DFT results

Formula, Space group, System, Theory, Result, lab value
rhombohedral Ca3ZrGe3TeO14, "R-3m, rhombohedral", -, DFT-r2SCAN, ρ_calc 5.29 g cm⁻³; E_coh 5.44 eV atom⁻¹, -
eskolaite (chromium sesquioxide), -, -, DFT-r2SCAN, ρ_calc 5.24 g cm⁻³; decomposition energy (negative if stable) -154 meV atom⁻¹; E_coh 5.53 eV atom⁻¹, "density 5.21 g/cm³ (eskolaite, 298 K), cohesive energy 2680.4 kJ/mol (298.15 K, atomisation enthalpy at 298 K)"
orthorhombic manganese(II) orthovanadate, -, -, r²SCAN+U, ρ_calc 4.24 g cm⁻³; decomposition energy (negative if stable) -18 meV atom⁻¹, -
triclinic ordered TlSbSe0.5S1.5, "P-1, triclinic", -, vdW-DF-cx, ρ_calc 6.44 g cm⁻³; decomposition energy (negative if stable) 26 meV atom⁻¹, -
orthorhombic gallium silicide (Ga5Si), "Cmce, orthorhombic", -, DFT-r2SCAN, ρ_calc 5.41 g cm⁻³; decomposition energy (negative if stable) 50 meV atom⁻¹; E_coh 3.09 eV atom⁻¹; electronic DOS g(EF) 0.15 per eV per atom, -
trigonal tin tungsten selenide (SnW2Se6), "P3, trigonal", -, r²SCAN+rVV10, ρ_calc 7.57 g cm⁻³; decomposition energy (negative if stable) 12 meV atom⁻¹; E_coh 4.60 eV atom⁻¹; electronic DOS g(EF) 0.04 per eV per atom, -
monoclinic YBi2SbTe6, "C2/m, monoclinic", -, r²SCAN+rVV10, ρ_calc 6.66 g cm⁻³; decomposition energy (negative if stable) 23 meV atom⁻¹; E_coh 3.29 eV atom⁻¹, -
Nb2MoTe4, Cm, -, r²SCAN+rVV10, ρ_calc 7.56 g cm⁻³; decomposition energy (negative if stable) 44 meV atom⁻¹; E_coh 4.65 eV atom⁻¹; electronic DOS g(EF) 0.35 per eV per atom, -
SnMoO5, P21/c, -, r²SCAN+rVV10, ρ_calc 5.96 g cm⁻³; decomposition energy (negative if stable) 51 meV atom⁻¹; E_coh 5.37 eV atom⁻¹, -
monoclinic neodymium zirconium nitride (Nd2Zr3N3), "P2_1/m, monoclinic", -, DFT-r2SCAN, ρ_calc 7.17 g cm⁻³; decomposition energy (negative if stable) 50 meV atom⁻¹; electronic DOS g(EF) 0.49 per eV per atom, -
cubic LaB6 (lanthanum hexaboride), "Pm-3m, cubic", -, DFT-r2SCAN, ρ_calc 4.72 g cm⁻³; E_coh 6.50 eV atom⁻¹; electronic DOS g(EF) 0.113 per eV per atom, "density 4.73 g/cm³, cohesive energy 6.249 eV per atom (atomisation enthalpy at 298 K, laser-induced fluorescence)"
rhombohedral barium lanthanum oxide (BaLaO2), "R-3m, rhombohedral", -, DFT-r2SCAN, ρ_calc 6.75 g cm⁻³; decomposition energy (negative if stable) 61 meV atom⁻¹; E_coh 5.85 eV atom⁻¹; electronic DOS g(EF) 0.34 per eV per atom, -
Pt2O2(SeO3), Cmc21, -, r²SCAN+rVV10, ρ_calc 7.75 g cm⁻³; decomposition energy (negative if stable) 76 meV atom⁻¹; E_coh 4.26 eV atom⁻¹; electronic DOS g(EF) 0.24 per eV per atom, -
tetragonal cobalt tantalum oxide (CoTaO4), "I4_1md, tetragonal", -, r²SCAN+U, ρ_calc 7.70 g cm⁻³, -
monoclinic copper magnesium cobalt oxide (CuMgCoO3), "P2_1/m, monoclinic", -, r²SCAN+U, ρ_calc 5.55 g cm⁻³; decomposition energy (negative if stable) 45 meV atom⁻¹, -
tetragonal LiFe3PdGa3Al2, "P4/nmm, tetragonal", -, DFT-PBEsol, ρ_calc 7.24 g cm⁻³; electronic DOS g(EF) 0.68 per eV per atom, -
FeAsTe, Pbca, -, DFT-r2SCAN, ρ_calc 8.04 g cm⁻³; decomposition energy (negative if stable) 22 meV atom⁻¹; E_coh 3.36 eV atom⁻¹, "FeAsTe (arsenopyrite type, P21/c): density 7.98 g/cm³ (298 K, X-ray density)"
monoclinic barium gallium oxide (Ba2GaO3), "P2_1/c, monoclinic", -, DFT-r2SCAN, ρ_calc 5.61 g cm⁻³; decomposition energy (negative if stable) 22 meV atom⁻¹; E_coh 5.10 eV atom⁻¹, -
Sr2Mg3O5, P-1, -, DFT-r2SCAN, ρ_calc 4.26 g cm⁻³; decomposition energy (negative if stable) 120 meV atom⁻¹; E_coh 5.15 eV atom⁻¹, -
orthorhombic titanium germanide (Ti2Ge3), "Pmmn, orthorhombic", non-spin-polarized, DFT-r2SCAN, ρ_calc 6.48 g cm⁻³; E_coh 4.69 eV atom⁻¹; electronic DOS g(EF) 0.422 per eV per atom, -
cubic potassium hexahydridosilicate, "Fm-3m, cubic", -, DFT-r2SCAN, ρ_calc 1.60 g cm⁻³; decomposition energy (negative if stable) -84 meV atom⁻¹; E_coh 2.52 eV atom⁻¹, -
trigonal Cr-Ni-Ir compound CrNi2Ir, "P3_121, trigonal", -, DFT-r2SCAN, ρ_calc 12.50 g cm⁻³; decomposition energy (negative if stable) 42 meV atom⁻¹; E_coh 5.06 eV atom⁻¹; electronic DOS g(EF) 0.95 per eV per atom, -
monoclinic niobium germanide (Nb4Ge3), "C2/m, monoclinic", -, DFT-r2SCAN, ρ_calc 8.41 g cm⁻³; decomposition energy (negative if stable) 22 meV atom⁻¹; E_coh 5.83 eV atom⁻¹; electronic DOS g(EF) 0.36 per eV per atom, -
monoclinic K4AgCuSiF12, "P2/m, monoclinic", -, r²SCAN+U+rVV10, ρ_calc 3.52 g cm⁻³; decomposition energy (negative if stable) 26 meV atom⁻¹, -
tetragonal ZrO(C2O4) (zirconyl oxalate), "P4/nmm, tetragonal", -, r²SCAN+rVV10, ρ_calc 3.26 g cm⁻³; decomposition energy (negative if stable) 312 meV atom⁻¹; E_coh 6.35 eV atom⁻¹, -
VSbP, Pmma, -, r²SCAN+rVV10, ρ_calc 5.82 g cm⁻³; decomposition energy (negative if stable) 182 meV atom⁻¹; E_coh 4.20 eV atom⁻¹; electronic DOS g(EF) 0.46 per eV per atom, -
orthorhombic zirconium titanium vanadium oxide (ZrTiVO6), "Pna2_1, orthorhombic", -, r²SCAN+U, ρ_calc 5.05 g cm⁻³; decomposition energy (negative if stable) 22 meV atom⁻¹, -
trigonal aluminum tin fluoride (AlSnF7), "P3_121, trigonal", -, DFT-r2SCAN, ρ_calc 3.76 g cm⁻³; decomposition energy (negative if stable) 31 meV atom⁻¹; E_coh 4.59 eV atom⁻¹, -
rhombohedral Sc-Pt-Ga compound ScPt2Ga4, "R-3m, rhombohedral", -, DFT-PBEsol, ρ_calc 10.36 g cm⁻³; decomposition energy (negative if stable) -1 meV atom⁻¹; electronic DOS g(EF) 0.20 per eV per atom, -
trigonal calcium aluminum germanide (CaAlGe3), "P-3m1, trigonal", -, DFT-r2SCAN, ρ_calc 4.17 g cm⁻³; decomposition energy (negative if stable) 40 meV atom⁻¹; E_coh 3.83 eV atom⁻¹; electronic DOS g(EF) 0.05 per eV per atom, -
HfIn, Cmcm, no spin, DFT-r2SCAN, ρ_calc 11.11 g cm⁻³; E_coh 4.58 eV atom⁻¹; electronic DOS g(EF) 0.593 per eV per atom, -
monoclinic ordered Sn0.125Ge0.875P2, "P2/m, monoclinic", -, DFT-r2SCAN, ρ_calc 3.37 g cm⁻³; E_coh 3.52 eV atom⁻¹, -